DFT results

* amorphous InGaZnO4 with 6.9 OH per nm², band of the symmetric C-H stretch of CH3 bonded to N (2 modes per cell) at the reacting site before the step O-H* + O-SiMe2(NMe2)* → (O)2SiMe2* + HNMe2 (earlier: SiMe2(NMe2)2 binds at O-H and loses NMe2 as HNMe2), 1.2 nm² cell: r2SCAN+rVV10 (remark: such values missed their lab check in r2SCAN+rVV10; one small patch, and a learned potential made the glass) lowest harmonic frequency in the band 2962 cm⁻¹, harmonic wavenumber of the highest mode in the band 2970 cm⁻¹
* bare GaAs(110), band of the rock of CH3 bonded to Si (the highest in wavenumber of 3 such; 3 modes per cell) at the reacting site after the step SiMe3(NMe2) → SiMe3* + NMe2*, 1.4 nm² cell: r2SCAN+rVV10 (remark: the product may have lower forms) lowest harmonic frequency in the band 837 cm⁻¹, harmonic wavenumber of the highest mode in the band 874 cm⁻¹, harmonic vibrational wavenumber for light polarised along the surface normal 841 cm⁻¹, harmonic frequency ω as probed by a surface-parallel IR field 847 cm⁻¹